First-principles data

When CCCHCC_ad on the CoAl(110) facet terminated by both Al and Co and already bearing O adatoms at an areal density of 4.4 nm⁻² (0.91 nm² surface supercell) is calculated with rev-vdW-DF2 (remark: this method missed its lab check on clean surfaces; the layer rearranges into a lower form than its reference), the ΔE_form (ref. CH4(g) and H2(g)) is 6.85 eV and the change in adsorption energy relative to the clean surface (positive = weaker binding) is -0.08 eV.
When a substitutional chlorine impurity (Cl_O) in amorphous In-Ga-Zn-O of composition In:Ga:Zn = 3:1:1 (on O site, pre-defect bond distances to Ga/In/In = 1.83/2.07/2.20 Å, E_C − E_F = 0, w.r.t. ½Cl2 and ½O2) is calculated with HSE06 (relaxed in HSE06) (remark: a learned potential made the glass; not checked against measurements; one site in one model; includes a lasting rearrangement of the glass), the defect formation energy, q = +1 is 0.69 eV.
We ran HISS on interstitial H near the interface of amorphous Al2O3 on amorphous SiO2 (1.5 Å into the amorphous Al2O3 from interface 1, bonded to 1 O at charge +1, bonded to 2 Al at charge -1, Fermi level at the VBM of amorphous Al2O3, against H2 molecules) (remark: one site in one model; its depth differs with its charge; not checked against measurements) and found that its formation energy (q = +1) is -3.78 eV and its formation energy (q = -1) is 5.18 eV.
We ran RPBE//rev-vdW-DF2 on CH3O adsorbed on Ru(0001) precovered with 5.9 O per nm² (1.02 nm² cell) (remark: the same calculation in rev-vdW-DF2 missed its lab check on clean surfaces) and found that its formation energy w.r.t. CH4(g) + H2O(g) + H2(g) is 1.54 eV and its change in adsorption energy relative to the clean surface (positive = weaker binding) is 0.36 eV.
We ran HISS on interstitial H near the Al2O3/InP(001) interface, the InP being In-terminated (0.3 Å into the InP from interface 2, the lower cation-terminated (001) face of InP against Al2O3, bonded to 1 O at charge +1, bonded to 1 O at charge -1, Fermi level at the VBM of InP, against H2 molecules) (remark: one site in one model; includes a wider rearrangement of the stack; not checked against measurements) and found that its formation energy (q = +1) is -1.65 eV.
When C interstitial defect in the vicinity of the nitrided SiO2/4H-SiC{0001} polar-face interface (5.6 Å into the amorphous SiO2 from interface 2, the C face, (000-1), of 4H-SiC against nitrided SiO2, bonded to 2 O + 1 Si at charge +2, bonded to 1 O + 2 Si at charge -2, Fermi level at the VBM of 4H-SiC, against graphite) is calculated with HISS (remark: one site in one model; not checked against measurements), the formation energy (q = +1) is 3.25 eV.
When SiH2CH3 on the Ni/Si-terminated (111) surface of NiSi at an initial CO coverage of 8.6 nm⁻² (1.16 nm² surface supercell) is calculated with r2SCAN+rVV10//rev-vdW-DF2 (remark: the same calculation in rev-vdW-DF2 missed its lab check on clean surfaces; the surface itself rearranges; the layer rearranges into a higher form than its reference, and a lower one may exist), the formation energy w.r.t. CH4(g) + SiH4(g) + H2(g) is 0.09 eV and the change in adsorption energy relative to the clean surface (positive = weaker binding) is 0.89 eV.
We ran rev-vdW-DF2 on SiH3 adsorbed on I-precovered Mo(110) with 6.2 I atoms per nm² (1.12 nm² surface supercell) (remark: this method missed its lab check on clean surfaces; an adsorbed state may be short-lived) and found that its ΔE_form (ref. SiH4(g) and H2(g)) is -0.82 eV and its change in adsorption energy relative to the clean surface (positive = weaker binding) is 1.29 eV.
We ran HSE06 hybrid DFT on interstitial O near the interface of amorphous Al2O3 on amorphous InGaZn4O7 (0.1 Å into the amorphous Al2O3 from interface 1, bonded to 2 O at charge +2, bonded to 2 Al + 3 Zn at charge -2, Fermi level at the VBM of amorphous InGaZn4O7, against O2 molecules) (remark: one site in one model; not converged with the cell's size; its depth differs with its charge; not checked against measurements) and found that its formation energy (q = +2) is -0.86 eV.
We ran r2SCAN meta-GGA on V_Ga near the interface of pseudomorphic In0.5Ga0.5As on InP(001) (5.2 Å into the In0.5Ga0.5As from interface 1, at a site bonded to 4 As, Fermi level at the VBM of In0.5Ga0.5As, against α-Ga) (remark: one site in one model; not checked against measurements) and found that its formation energy (q = -2) is 3.70 eV and its formation energy (q = -3) is 4.09 eV.
We ran HISS on near-interfacial V_O in an amorphous ZrO2/SiO2 bilayer, both layers amorphous (2-coordinated site (all Si) in a-SiO2, 5.6 Å away from interface 2, E_F at the top of the a-ZrO2 valence band, μ set by molecular O2) (remark: one site in one model; includes a wider rearrangement of the stack; not converged with the cell's size; not checked against measurements) and found that its formation energy (q = +2) is -1.05 eV.
We ran HISS on a N2 molecule at an interstitial site in amorphous InGaZnO with an In:Ga:Zn ratio of 3:1:2 (next to a void, where at charge 0 it settles as molecular N2, both N atoms lacking metal bonds, Fermi level at the bottom of the conduction band, N2 gas as the reference state) (remark: a learned potential made the glass; not checked against measurements; without dispersion; one site in one model) and found that its defect formation energy, q = 0 is 0.16 eV.
We ran r2SCAN meta-GGA on interstitial O near the HfO2/GaN(0001) interface (1.0 Å into the amorphous HfO2 from interface 1, the Ga face, (0001), of GaN against HfO2, bonded to 2 Ga + 1 N at charge +2, bonded to 1 Ga + 2 Hf at charge -2, Fermi level at the VBM of GaN, against O2 molecules) (remark: one site in one model; its depth differs with its charge; not checked against measurements) and found that its formation energy (q = +1) is 0.67 eV.
We ran rev-vdW-DF2 on atomic Si adsorbed on Si-terminated tetragonal WSi2(112) precovered with 14.5 Si per nm² (1.24 nm² surface supercell) (remark: this method missed its lab check on clean surfaces; the search may have missed a lower arrangement of the layer) and found that its ΔE_form (ref. SiH4(g) and H2(g)) is -0.15 eV and its change in adsorption energy relative to the clean surface (positive = weaker binding) is 0.01 eV.
We ran HISS on a Ga vacancy near the interface of pseudomorphic Al0.5Ga0.5N on GaN(0001) (6.0 Å into the Al0.5Ga0.5N from interface 2, the N face, (000-1), of GaN against Al0.5Ga0.5N, at a site bonded to 4 N, Fermi level at the VBM of GaN, against α-Ga) (remark: one site in one model; the defect moves or rebonds away from this site; not converged with the cell's size; a hybrid's energy for a metal is a doubtful reference; not checked against measurements) and found that its formation energy (q = +4) is 5.58 eV.
When substitutional Cl at the O site in amorphous In2O3 (mean over 4 sites with 3 In around the defect's anion, Fermi level at the conduction band minimum, against ½Cl2 and ½O2) is calculated with HSE06 hybrid DFT (remark: a learned potential made the glass; not checked against measurements; some sites trap no further electrons), the defect formation energy, q = +1 is 1.02 eV.
When AlH(CH3) adsorbed on Al/Sc-terminated Al3Sc(111) precovered with 4.3 N(CH3)2 per nm² (1.16 nm² cell) is calculated with rev-vdW-DF2 (remark: this method missed its lab check on clean surfaces; the layer rearranges into a higher form than its reference, and a lower one may exist), the formation energy relative to Al(s) and CH4(g) is -0.47 eV.
We ran rev-vdW-DF2 on SiBr2Cl adsorbed on the Si-terminated HfSi(210) surface (b < c < a) (remark: this method missed its lab check; some starts fell apart, so it may be short-lived) and found that its energy of formation from HCl(g), SiH4(g), HBr(g) and H2(g) is -4.49 eV.
We ran rev-vdW-DF2 on CH3CNHCH adsorbed on Co/Si-terminated CoSi2(110) (remark: this method missed its lab check) and found that its formation energy w.r.t. CH4(g) + NH3(g) + H2(g) is 2.86 eV.
When SiH3 adsorbed on the Si-terminated (110) face of Mo3Si after preadsorption of 7.4 CH3 species per nm² (1.35 nm² surface supercell) is calculated with r2SCAN+rVV10//rev-vdW-DF2 (remark: the same calculation in rev-vdW-DF2 missed its lab check on clean surfaces; the layer rearranges into a lower form than its reference), the ΔE_form (ref. SiH4(g) and H2(g)) is -0.50 eV and the change in adsorption energy relative to the clean surface (positive = weaker binding) is 0.81 eV.
When the H interstitial at SiO2/polar GaN interfaces (1.2 Å into the GaN from interface 1, the Ga face, (0001), of GaN against SiO2, bonded to 1 N at charge +1, bonded to 1 Ga at charge -1, Fermi level at the VBM of GaN, against H2 molecules) is calculated with HSE06 hybrid DFT (remark: one site in one model; not checked against measurements), the formation energy (q = +1) is -1.20 eV.
When HfCpCl adsorbed on Hf/N-terminated HfN(100) is calculated with r2SCAN+rVV10//rev-vdW-DF2 (remark: the same calculation in rev-vdW-DF2 missed its lab check), the energy of formation from Hf(s), CH4(g), HCl(g) and H2(g) is 2.18 eV.
When atomic H adsorbed on Al-terminated θ-CuAl2(001) precovered with 7.5 I per nm² (1.46 nm² cell) is calculated with optB88-vdW//rev-vdW-DF2 (remark: the same calculation in rev-vdW-DF2 missed its lab check on clean surfaces; the surface itself rearranges; may include a further rebuilding of the surface), the ΔE_f (vs. H2(g)) is 0.11 eV and the change in adsorption energy relative to the clean surface (positive = weaker binding) is 0.25 eV.
When extra H atom at an interstitial site near the amorphous La2O3/amorphous SiO2 interface (d = 2.4 Å from interface 1 into a-SiO2, bonding: 1 O (q = +1), 1 Si (q = -1), E_F = VBM of a-La2O3, reference: molecular H2) is calculated with r2SCAN meta-GGA (remark: one site in one model; includes a wider rearrangement of the stack; not converged with the cell's size; not checked against measurements), the formation energy (q = -1) is 3.23 eV.